First-principles data

orthorhombic Ru₅Rh₃ (#38); DFT (PBEsol); density of states within about 0.2 eV of the Fermi energy: 0.984 states/eV per atom; modulus of rigidity (Hill average): 170.3 GPa; E_VRH: 435.9 GPa; Poisson's ratio (Hill): 0.280; polycrystalline P-wave velocity: 6.641 km s⁻¹; polycrystalline shear wave velocity: 3.671 km s⁻¹
trigonal HfTi₃Ga₂N₂ (#156); r²SCAN+rVV10; density of states within about 0.2 eV of the Fermi energy: 0.373 states/eV per atom
rhombohedral Hf₂TiSe₆ (#148), ε_biax = -1.5% in the (0001) plane; vdW-DF3-opt1; density of states within about 0.2 eV of the Fermi energy: 0.128 states/eV per atom
monoclinic Ga₃AlBi₃As (#6), lattice fixed to that of Ga₃AlSb₃As; r2SCAN meta-GGA; density of states within about 0.2 eV of the Fermi energy: 0.041 states/eV per atom
Pt2AuZn3 (P4/mmm); WC; density of states within about 0.2 eV of the Fermi energy: 0.270 states/eV per atom
tetragonal Ni₅SbTe₂ (#139), under 8 GPa; rev-vdW-DF2; density of states within about 0.2 eV of the Fermi energy: 0.687 states/eV per atom
triclinic Ti₅Ta (#2); OFR2; density of states within about 0.2 eV of the Fermi energy: 1.494 states/eV per atom
tetragonal Y₂AgSn (#123); WC; density of states within about 0.2 eV of the Fermi energy: 0.972 states/eV per atom; Fermi-surface average of vF: 2.769 10⁵ m/s
tetragonal WMoPt₂ (#139), lattice fixed to that of WMoRh₂; DFT (PBEsol); density of states within about 0.2 eV of the Fermi energy: 0.904 states/eV per atom; Fermi-surface average of vF: 3.773 10⁵ m/s; ħω_p (directional average): 5.288 eV; Drude ħω_p (ab-plane component): 5.134 eV; unscreened plasma frequency along c: 5.583 eV; direction-averaged ρλ: 8.463 10⁻¹⁶ Ω m²
rhombohedral Ta₂AlC (#166); r²SCAN+D3(BJ); density of states within about 0.2 eV of the Fermi energy: 0.649 states/eV per atom; Fermi-surface average of vF: 4.241 10⁵ m/s
tetragonal RuNiIr (#107); r²SCAN+rVV10; density of states within about 0.2 eV of the Fermi energy: 1.217 states/eV per atom; Fermi-surface average of vF: 3.872 10⁵ m/s; ħω_p (directional average): 7.057 eV; Drude ħω_p (ab-plane component): 7.485 eV; unscreened plasma frequency along c: 6.112 eV; direction-averaged ρλ: 4.832 10⁻¹⁶ Ω m²
orthorhombic FeMn₃B₂ (#42); DFT-LDA; density of states within about 0.2 eV of the Fermi energy: 0.972 states/eV per atom
monoclinic WOBr₃ (#12); r2SCAN meta-GGA; density of states within about 0.2 eV of the Fermi energy: 0.882 states/eV per atom
rhombohedral Pd₃Si₂ (#166), ε_biax = +2.4% in the (0001) plane, all other strains zero; MS2; density of states within about 0.2 eV of the Fermi energy: 0.487 states/eV per atom
tetragonal NbZrGe₂As₂ (#99), lattice fixed to that of HfZrGe₂As₂; r2SCAN meta-GGA; density of states within about 0.2 eV of the Fermi energy: 0.262 states/eV per atom
tetragonal HfTiSi (#129); r2SCAN meta-GGA; density of states within about 0.2 eV of the Fermi energy: 0.794 states/eV per atom